First-principles data

PBEsol gives GeSiN2O (Cc) (+1.5% biaxial strain in the (010) plane) a maximum first-shell bond length around silicon of 1.743 angstrom and an out-of-plane strain ε⊥ for the (010) orientation of -0.706 %. PBEsol gives ZrTi7Si8 (Amm2, No. 38) (-1.6% (100) biaxial strain) a maximum first-shell bond length around silicon of 3.041 angstrom and an out-of-plane strain ε⊥ for the (100) orientation of 1.551 %. PBE gives TiNbSi4 (F222) (-1.2% biaxial strain in the (010) plane) a maximum first-shell bond length around silicon of 3.251 angstrom and an out-of-plane strain ε⊥ for the (010) orientation of 0.353 %. PBEsol gives Sc2GeSiO7 (Cm, No. 8) (-1.6% (001) biaxial strain) a maximum first-shell bond length around silicon of 1.663 angstrom and an out-of-plane strain ε⊥ for the (001) orientation of 1.649 %.